According to BEEF-vdW, a (001) slab of NbVO₄ (space group I4₁/a, no. 88) (7.6 Å thick layer) (remark: doubtful: it includes the strain energy of another functional's geometry) has an E_surf of 0.3 J m⁻².